Simulation summary

single gas-phase pair of neutral Li and S atoms, lowest electronic state found, unrestricted calculation by scalar-relativistic r²SCAN → mean-square total spin ⟨S²⟩ at a distance of 0.05 Å 0.75, mean-square total spin ⟨S²⟩ at a distance of 0.07 Å 0.75, mean-square total spin ⟨S²⟩ at a distance of 0.1 Å 0.75, mean-square total spin ⟨S²⟩ at a distance of 0.125 Å 0.75, mean-square total spin ⟨S²⟩ at a distance of 0.15 Å 0.75, mean-square total spin ⟨S²⟩ at a distance of 0.2 Å 0.75
single gas-phase pair of neutral Rb and Ir atoms, lowest electronic state found, unrestricted calculation by scalar-relativistic r²SCAN → mean-square total spin ⟨S²⟩ at a distance of 1.4 Å 0.00, mean-square total spin ⟨S²⟩ at a distance of 1.5 Å 0.00, mean-square total spin ⟨S²⟩ at a distance of 1.6 Å 0.00, mean-square total spin ⟨S²⟩ at a distance of 1.8 Å 0.00, mean-square total spin ⟨S²⟩ at a distance of 2 Å 2.02, mean-square total spin ⟨S²⟩ at a distance of 2.2 Å 2.02
single gas-phase pair of neutral Kr and Os atoms, lowest electronic state found, unrestricted calculation by scalar-relativistic r²SCAN → mean-square total spin ⟨S²⟩ at a distance of 0.8 Å 0.00, mean-square total spin ⟨S²⟩ at a distance of 0.9 Å 0.00, mean-square total spin ⟨S²⟩ at a distance of 1 Å 2.01, mean-square total spin ⟨S²⟩ at a distance of 1.1 Å 2.01, mean-square total spin ⟨S²⟩ at a distance of 1.2 Å 2.01, mean-square total spin ⟨S²⟩ at a distance of 1.3 Å 2.01
single gas-phase pair of neutral Mg and Sb atoms, lowest electronic state found, unrestricted calculation by scalar-relativistic r²SCAN → mean-square total spin ⟨S²⟩ at a distance of 1.2 Å 0.76, mean-square total spin ⟨S²⟩ at a distance of 1.3 Å 0.76, mean-square total spin ⟨S²⟩ at a distance of 1.4 Å 0.76, mean-square total spin ⟨S²⟩ at a distance of 1.5 Å 0.76, mean-square total spin ⟨S²⟩ at a distance of 1.6 Å 0.78, mean-square total spin ⟨S²⟩ at a distance of 1.8 Å 0.78
single gas-phase pair of neutral Be and Sn atoms, lowest electronic state found, unrestricted calculation by scalar-relativistic r²SCAN → mean-square total spin ⟨S²⟩ at a distance of 0.4 Å 0.00, mean-square total spin ⟨S²⟩ at a distance of 0.45 Å 0.00, mean-square total spin ⟨S²⟩ at a distance of 0.5 Å 0.00, mean-square total spin ⟨S²⟩ at a distance of 0.6 Å 2.01, mean-square total spin ⟨S²⟩ at a distance of 0.7 Å 2.01, mean-square total spin ⟨S²⟩ at a distance of 0.8 Å 2.01
an isolated pair of neutral Ti and Zn atoms, lowest electronic state found, spin-unrestricted by scalar-relativistic r²SCAN → mean-square total spin ⟨S²⟩ at a distance of 0.5 Å 2.01, mean-square total spin ⟨S²⟩ at a distance of 0.6 Å 6.02, mean-square total spin ⟨S²⟩ at a distance of 0.7 Å 6.02, mean-square total spin ⟨S²⟩ at a distance of 0.8 Å 6.03, mean-square total spin ⟨S²⟩ at a distance of 0.9 Å 6.03, mean-square total spin ⟨S²⟩ at a distance of 1 Å 6.03
an isolated pair of neutral Te and Os atoms, lowest electronic state found, spin-unrestricted by scalar-relativistic r²SCAN → mean-square total spin ⟨S²⟩ at a distance of 0.9 Å 2.01, mean-square total spin ⟨S²⟩ at a distance of 1 Å 2.01, mean-square total spin ⟨S²⟩ at a distance of 1.1 Å 2.01, mean-square total spin ⟨S²⟩ at a distance of 1.2 Å 2.02, mean-square total spin ⟨S²⟩ at a distance of 1.3 Å 2.01, mean-square total spin ⟨S²⟩ at a distance of 1.4 Å 0.00
single gas-phase pair of neutral C and Si atoms, lowest electronic state found, unrestricted calculation by scalar-relativistic r²SCAN → mean-square total spin ⟨S²⟩ at a distance of 1.3 Å 0.36, mean-square total spin ⟨S²⟩ at a distance of 1.4 Å 2.02, mean-square total spin ⟨S²⟩ at a distance of 1.5 Å 2.02
single gas-phase pair of neutral Ne and Rb atoms, lowest electronic state found, unrestricted calculation by scalar-relativistic r²SCAN → mean-square total spin ⟨S²⟩ at a distance of 1.8 Å 0.75, mean-square total spin ⟨S²⟩ at a distance of 2 Å 0.75, mean-square total spin ⟨S²⟩ at a distance of 2.2 Å 0.75, mean-square total spin ⟨S²⟩ at a distance of 2.4 Å 0.75, mean-square total spin ⟨S²⟩ at a distance of 2.6 Å 0.75, mean-square total spin ⟨S²⟩ at a distance of 2.8 Å 0.75
an isolated pair of neutral P and Ca atoms, lowest electronic state found, spin-unrestricted by scalar-relativistic r²SCAN → mean-square total spin ⟨S²⟩ at a distance of 1 Å 0.75, mean-square total spin ⟨S²⟩ at a distance of 1.1 Å 0.75, mean-square total spin ⟨S²⟩ at a distance of 1.2 Å 0.75, mean-square total spin ⟨S²⟩ at a distance of 1.3 Å 0.75, mean-square total spin ⟨S²⟩ at a distance of 1.4 Å 0.75, mean-square total spin ⟨S²⟩ at a distance of 1.5 Å 0.75
single gas-phase pair of neutral Ge and Lu atoms, lowest electronic state found, unrestricted calculation by scalar-relativistic r²SCAN → mean-square total spin ⟨S²⟩ at a distance of 1.4 Å 0.76, mean-square total spin ⟨S²⟩ at a distance of 1.5 Å 0.76, mean-square total spin ⟨S²⟩ at a distance of 1.6 Å 0.76, mean-square total spin ⟨S²⟩ at a distance of 1.8 Å 0.77, mean-square total spin ⟨S²⟩ at a distance of 2 Å 0.78, mean-square total spin ⟨S²⟩ at a distance of 2.2 Å 0.93
single gas-phase pair of neutral S and Ge atoms, lowest electronic state found, unrestricted calculation by scalar-relativistic r²SCAN → mean-square total spin ⟨S²⟩ at a distance of 1.8 Å 0.00
an isolated pair of neutral Ca and Ag atoms, lowest electronic state found, spin-unrestricted by scalar-relativistic r²SCAN → mean-square total spin ⟨S²⟩ at a distance of 0.25 Å 0.76, mean-square total spin ⟨S²⟩ at a distance of 0.3 Å 0.76, mean-square total spin ⟨S²⟩ at a distance of 0.35 Å 0.75, mean-square total spin ⟨S²⟩ at a distance of 0.4 Å 0.75, mean-square total spin ⟨S²⟩ at a distance of 0.45 Å 0.75, mean-square total spin ⟨S²⟩ at a distance of 0.5 Å 3.76
single gas-phase pair of neutral Sr and Ir atoms, lowest electronic state found, unrestricted calculation by scalar-relativistic r²SCAN → mean-square total spin ⟨S²⟩ at a distance of 0.8 Å 0.75, mean-square total spin ⟨S²⟩ at a distance of 0.9 Å 0.75, mean-square total spin ⟨S²⟩ at a distance of 1 Å 0.75, mean-square total spin ⟨S²⟩ at a distance of 1.1 Å 0.75, mean-square total spin ⟨S²⟩ at a distance of 1.2 Å 0.75, mean-square total spin ⟨S²⟩ at a distance of 1.3 Å 0.75
single gas-phase pair of neutral Sr and Lu atoms, lowest electronic state found, unrestricted calculation by scalar-relativistic r²SCAN → mean-square total spin ⟨S²⟩ at a distance of 2.4 Å 3.86, mean-square total spin ⟨S²⟩ at a distance of 2.6 Å 3.85, mean-square total spin ⟨S²⟩ at a distance of 2.8 Å 3.83, mean-square total spin ⟨S²⟩ at a distance of 3 Å 3.81
single gas-phase pair of neutral Ti and Tc atoms, lowest electronic state found, unrestricted calculation by scalar-relativistic r²SCAN → mean-square total spin ⟨S²⟩ at a distance of 0.6 Å 0.76, mean-square total spin ⟨S²⟩ at a distance of 0.7 Å 0.75, mean-square total spin ⟨S²⟩ at a distance of 0.8 Å 0.75, mean-square total spin ⟨S²⟩ at a distance of 0.9 Å 0.75, mean-square total spin ⟨S²⟩ at a distance of 1 Å 0.75, mean-square total spin ⟨S²⟩ at a distance of 1.1 Å 0.75
single gas-phase pair of neutral Li and Cd atoms, lowest electronic state found, unrestricted calculation by scalar-relativistic r²SCAN → mean-square total spin ⟨S²⟩ at a distance of 1.4 Å 0.76, mean-square total spin ⟨S²⟩ at a distance of 1.5 Å 0.76, mean-square total spin ⟨S²⟩ at a distance of 1.6 Å 0.76, mean-square total spin ⟨S²⟩ at a distance of 1.8 Å 0.76, mean-square total spin ⟨S²⟩ at a distance of 2 Å 0.76, mean-square total spin ⟨S²⟩ at a distance of 2.2 Å 0.76
an isolated pair of neutral Be and Na atoms, lowest electronic state found, spin-unrestricted by scalar-relativistic r²SCAN → mean-square total spin ⟨S²⟩ at a distance of 2 Å 0.77, mean-square total spin ⟨S²⟩ at a distance of 2.2 Å 0.77, mean-square total spin ⟨S²⟩ at a distance of 2.4 Å 0.78, mean-square total spin ⟨S²⟩ at a distance of 2.6 Å 0.78
an isolated pair of neutral V and Zn atoms, lowest electronic state found, spin-unrestricted by scalar-relativistic r²SCAN → mean-square total spin ⟨S²⟩ at a distance of 0.6 Å 3.77, mean-square total spin ⟨S²⟩ at a distance of 0.7 Å 3.77, mean-square total spin ⟨S²⟩ at a distance of 0.8 Å 3.77, mean-square total spin ⟨S²⟩ at a distance of 0.9 Å 3.77, mean-square total spin ⟨S²⟩ at a distance of 1 Å 3.76, mean-square total spin ⟨S²⟩ at a distance of 1.1 Å 8.76
single gas-phase pair of neutral Y and Mo atoms, lowest electronic state found, unrestricted calculation by scalar-relativistic r²SCAN → mean-square total spin ⟨S²⟩ at a distance of 0.3 Å 0.75, mean-square total spin ⟨S²⟩ at a distance of 0.35 Å 1.76, mean-square total spin ⟨S²⟩ at a distance of 0.4 Å 0.75, mean-square total spin ⟨S²⟩ at a distance of 0.45 Å 0.75, mean-square total spin ⟨S²⟩ at a distance of 0.5 Å 0.75, mean-square total spin ⟨S²⟩ at a distance of 0.6 Å 0.75
single gas-phase pair of neutral In and Re atoms, lowest electronic state found, unrestricted calculation by scalar-relativistic r²SCAN → mean-square total spin ⟨S²⟩ at a distance of 0.4 Å 6.01, mean-square total spin ⟨S²⟩ at a distance of 0.45 Å 2.01, mean-square total spin ⟨S²⟩ at a distance of 0.5 Å 0.85, mean-square total spin ⟨S²⟩ at a distance of 0.6 Å 0.65, mean-square total spin ⟨S²⟩ at a distance of 0.7 Å 0.00, mean-square total spin ⟨S²⟩ at a distance of 0.8 Å 0.00
an isolated pair of neutral S and Co atoms, lowest electronic state found, spin-unrestricted by scalar-relativistic r²SCAN → mean-square total spin ⟨S²⟩ at a distance of 0.5 Å 0.75, mean-square total spin ⟨S²⟩ at a distance of 0.6 Å 0.76, mean-square total spin ⟨S²⟩ at a distance of 0.7 Å 0.76, mean-square total spin ⟨S²⟩ at a distance of 0.8 Å 0.76, mean-square total spin ⟨S²⟩ at a distance of 0.9 Å 0.76, mean-square total spin ⟨S²⟩ at a distance of 1 Å 3.76
single gas-phase pair of neutral N and Kr atoms, lowest electronic state found, unrestricted calculation by scalar-relativistic r²SCAN → mean-square total spin ⟨S²⟩ at a distance of 0.125 Å 0.75, mean-square total spin ⟨S²⟩ at a distance of 0.15 Å 0.75, mean-square total spin ⟨S²⟩ at a distance of 0.2 Å 0.75, mean-square total spin ⟨S²⟩ at a distance of 0.25 Å 0.75, mean-square total spin ⟨S²⟩ at a distance of 0.3 Å 1.03, mean-square total spin ⟨S²⟩ at a distance of 0.35 Å 1.19
single gas-phase pair of neutral I and Bi atoms, lowest electronic state found, unrestricted calculation by scalar-relativistic r²SCAN → mean-square total spin ⟨S²⟩ at a distance of 2.6 Å 2.01